{"formula": "hexagonal ScSH(11-20) slab", "sg": "P-6m2, hexagonal", "case": "8.7 Å film", "xc": "TASK", "electron affinity [eV]": 2.91}
{"formula": "FeF2", "sg": "C2/m", "case": "(110) surface, 9.2 Å film", "xc": "GGA-PBEsol", "remark": "not the ground state", "electron affinity [eV]": 4.48}